- monoclinic indium aluminum gallium nitride (InAl4GaN6) [#8]: DFT-PBEsol mean electronic relative permittivity 5.242, long-wavelength refractive index (mean over directions) 2.290
- monoclinic AsB2P [#8]: r²SCAN+D3(BJ) mean electronic relative permittivity 8.936, long-wavelength refractive index (mean over directions) 2.989
- monoclinic magnesium zinc hafnium oxide (MgZnHfO4) [#8]: r²SCAN+D3(BJ)-ATM mean electronic relative permittivity 3.519, long-wavelength refractive index (mean over directions) 1.876
- monoclinic barium strontium cadmium sulfide (Ba2SrCdS4) [#10]: DFT-r2SCAN mean electronic relative permittivity 5.156, long-wavelength refractive index (mean over directions) 2.271
- tetragonal titanium orthosilicate [#119]: DFT-PBEsol mean electronic relative permittivity 2.597, long-wavelength refractive index (mean over directions) 1.612, birefringence (extraordinary less ordinary index) 0.000
- Y2ScInN4 [Cmmm], at 4 GPa: DFT-PBEsol (remark: doubtful) mean electronic relative permittivity 10.13, long-wavelength refractive index (mean over directions) 3.183
- rhombohedral KSbTe2 [#166]: DFT-PBEsol (remark: doubtful) mean electronic relative permittivity 13.46, mean lattice thermal conductivity at 300 K 1.788 W/(m K), lattice thermal conductivity across the c axis at 300 K 2.000 W/(m K), lattice thermal conductivity along the c axis at 300 K 1.365 W/(m K), mean lattice thermal conductivity at 300 K with a single isotope of each element 1.804 W/(m K), long-wavelength refractive index (mean over directions) 3.669
- orthorhombic calcium indium chloride (CaInCl3) [#63], cell parameters taken from CaInBr3: DFT-r2SCAN mean electronic relative permittivity 3.067, long-wavelength refractive index (mean over directions) 1.751